Within r2SCAN+rVV10, tetragonal Mn₂PtSn is found to have an E_f of -0.37 eV per atom.
Within HSE06, monoclinic CaLaNO₄ in Cm is found to have an E_f of -2.18 eV per atom.
Within r2SCAN, rhombohedral BiMnO₃ in R3c is found to have an E_f of -1.67 eV per atom.
Within r2SCAN, orthorhombic In₄Lu₅Pt₂ in Pbam is found to have an E_f of -0.90 eV per atom.
chalcopyrite AsGa₂P in I4̄2d was studied in r2SCANh, where its E_f equals -0.51 eV per atom.
orthorhombic BaCuFS in Cmcm was studied in r2SCAN, where its E_f equals -2.27 eV per atom.
Within r2SCAN+rVV10, tetragonal CuF₄V in I4₁md is found to have an E_f of -2.56 eV per atom.
cubic PtRhSc₂ in Fm3̄m was studied in PBE, where its E_f equals -1.10 eV per atom.